Ba4SeTe3 [Cmmm, #65], Se-site P, 1 in 4 / DSH (remark: doubtful) / computed maximum gap around the Fermi energy 1.657 eV / computed gap between the highest occupied and lowest unoccupied levels 1.657 eV